DFT results

## amorphous GaZnO_x (Ga/Zn = 2/1), Ga atom (neighbours O at 1.82, 1.82, 1.89 and 2.02 Å; nearest metal Zn at 2.84 Å; 4.64 Å from the defect) at an O vacancy holding one H (charge 0; as H on metal; the missing O was bonded to 2 Ga and 1 Zn; nearest metals Ga at 1.8 Å, Ga at 2.1 Å, Zn at 2.4 Å, Ga at 3.6 Å and Ga at 3.6 Å)
HSE06 on r²SCAN geometries results
remark: not checked against measurements; a learned potential made the glass; it may ionize in a larger cell; this method's Ga and In couplings were 30 to 70% too small in two measured radicals; the isotropic part lacks core polarization; this form is never the stable one in HSE06
⁶⁹Ga isotropic hyperfine coupling constant: 180 MHz
principal value of A(⁶⁹Ga) with the smallest magnitude: 176 MHz
intermediate-magnitude principal value of the ⁶⁹Ga hyperfine tensor: 177 MHz
largest-magnitude principal value of the ⁶⁹Ga hyperfine tensor: 187 MHz